Calculated properties

According to DFT (r2SCAN), TaNb5Mo6Al4 (space group C2, monoclinic) (biaxial ε∥ = -1.2%, (001) plane) has a calculated band gap Eg of 0.0 eV.
At the rigid-ion Morse (force field) level, Ba2SrTi3O9 (space group Pm, monoclinic) (remark: doubtful) shows a lowest ω_opt(Γ) (< 0 if imaginary) of 101.7 1/cm.
At the DFT (PBEsol) level, body-centered cubic Ag (remark: doubtful) shows a density of states N(E) averaged over approximately EF ± 0.2 eV of 0.281 states/eV per atom.
At the DFT (PBE) level, Cs3AuS (space group P6_3/mmc, hexagonal) shows a calculated band gap Eg of 1.8 eV.
At the PBE+D3(BJ) level, 1T-PtSe2 (space group P-3m1, trigonal) (biaxial ε∥ = -1%, (0001) plane) shows a lowest ω_opt(Γ) (< 0 if imaginary) of 162.6 1/cm.
At the DFT-LDA level, PbHgS2 (space group R3m) (at 4.5 GPa) (remark: doubtful: the gap is so narrow that the bands may be crossed or inverted) shows a calculated smallest direct gap of 0.879 eV.
According to DFT (PBE), a two-dimensional crystal of MoS3 (uniaxial Δa/a0 = -0.75%, with a the shortest lattice vector) (remark: doubtful: the cells may differ in a second way, such as a distortion that only some of them made, so their differences needn't come from the stated change) has a me* of 1.50 m₀.
At the DFT (r2SCAN) level, RuCrCN (space group P6_3mc, hexagonal) shows a lattice parameter a of 2.800 angstrom, a cell parameter along the c axis of 10.81 angstrom, a D_calc of 8.101 g cm⁻³ and an average nearest-neighbor distance of 1.989 angstrom.
At the HSE06@PBE level, ellisite (Tl3AsS3) (under 6 GPa pressure) shows a calculated band gap Eg of 0.8 eV.
At the DFT (PBE) level, CdHgSe2 (space group P3m1) (+2.4% uniaxial strain along [1-100]) shows an elastic strain energy of 1.942 meV/atom and a σ (uniaxial, tension positive) of 0.946 GPa.
According to WC, Cd6S2Se3Te (space group P3m1, trigonal) (remark: doubtful: it includes the strain energy of another functional's geometry) has an E_form of -0.5 eV atom⁻¹.
At the PET-OMat-S (machine-learned potential) level, Ru2PtNi9 (space group P4/mmm, tetragonal) shows a lowest ω_opt(Γ) (< 0 if imaginary) of 90.07 1/cm.
At the hybrid DFT (HSE06) level, Bi2Sb2S3Te3 (space group R3m, rhombohedral) shows a calculated smallest direct gap of 0.618 eV.
According to DFT (PBEsol), Ta2NbSbO10 (space group Pmm2, orthorhombic) has a me* of 0.58 m₀.
At the DFT (r2SCAN) level, TiNbV2N4 (space group P3m1, trigonal) (biaxial ε∥ = -4.5%, (0001) plane) shows a density of states N(E) averaged over approximately EF ± 0.2 eV of 0.554 states/eV per atom.
According to PET-OMat-S (machine-learned potential), a two-dimensional crystal of TaS2 (both in-plane lattice constants changed by +2%) has a lowest ω_opt(Γ) (< 0 if imaginary) of 210.1 1/cm.